perovskite (SrZrO3)_8 cell with 1 O missing and Y occupying 2 of the Zr positions, cell relaxed to zero stress, most favorable configuration found, in space group Pm, pseudocubic coordinate system with a ≤ b ≤ c / r²SCAN+rVV10 (remark: not checked against measurements; includes local shifts around the defects) / mean polar displacement of Zr along a 0.000 Å / mean polar displacement of Zr along b 0.025 Å / mean polar displacement of Zr along c 0.029 Å